Formula & System & Theory & Result \\
\hline
homogeneous gas-phase protolytic reaction between GeH4 and (CH3)2NNH2 producing GeH3NHN(CH3)2 and H2 & - & ωB97X-D3(BJ) & reacting Ge-H bond length in reactant 1 1.53 angstrom; Mayer bond order of the reacting Ge-H bond in the first reactant 0.96; atomic charge of Ge in the first reactant from Hirshfeld population analysis 0.24 e; d(H–N) of the reacting bond in the second reactant 1.01 angstrom; Mayer bond order of the second reactant's reacting hydrogen–nitrogen bond 0.99 \\
the transition state in the aqueous cleavage of the Ge-H bond of GeH(SiH3)2-H (a cluster model of SiGe) by water (helped by NH3) & 3 further explicit waters, etchant at 1 mol/L, direct path with no adduct; at this point: Ge-O forms, Ge-H breaks and H transfer & B3LYP-D4/C-PCM & Ge–H_LG distance (LG: leaving group) 2.062 angstrom; imaginary frequency magnitude 1297 1/cm; forming Ge–O bond distance 1.967 angstrom; angle between the incoming and leaving groups at the reaction center 175 deg \\